DFT results

With r2SCAN+rVV10, we obtain for ordered AgTe<sub>0.5</sub>S<sub>0.5</sub> [P1, no. 1] an electron density-of-states effective mass of 0.69 m_e, an effective density of states in the conduction band at 300 K of 1.5e+19 per cm³, an energy offset of the second conduction band from the first of 0.57 eV, a m<sub>h</sub> of 1.1 m_e, an effective hole mass for density of states calculations of 2.2 m_e and an effective density of states in the valence band at 300 K of 8.4e+19 per cm³.